Simulation summary

amorphous InGaZnO4 of low density (5.24 g/cm³), Ga atom (with a share of the trapped electrons; neighbours O at 1.92, 2.01 and 2.09 Å; nearest metal Zn at 2.44 Å; 1.55 Å from the defect) at an O vacancy (charge 0; the missing O was bonded to 2 Ga and 1 Zn; nearest metals Zn at 1.5 Å, Ga at 1.5 Å, Ga at 2.6 Å, In at 3.3 Å and In at 3.8 Å)
functional: HSE06 ΔSCF on r2SCAN geometries
remark: not checked against measurements; a learned potential made the glass; includes a lasting rearrangement of the glass
core-level Ga 2p binding-energy shift (relative to its element's mean in the defect-free film): -0.42 eV

Ga₂O₃ with an amorphous structure, Ga atom (neighbours O at 1.82, 1.90, 1.99, 2.00 and 2.01 Å; nearest metal Ga at 2.89 Å; 2.43 Å from the defect) at interstitial H (charge +1; as a hydroxyl; nearest metals Ga at 2.4 Å, Ga at 2.5 Å, Ga at 2.6 Å, Ga at 2.6 Å and Ga at 2.7 Å)
functional: HSE06 ΔSCF on r2SCAN geometries
remark: not checked against measurements; a learned potential made the glass; without the cell's charged background, about 0.2 eV higher per unit of positive charge
core-level Ga 2p binding-energy shift (relative to its element's mean in the defect-free film): 0.42 eV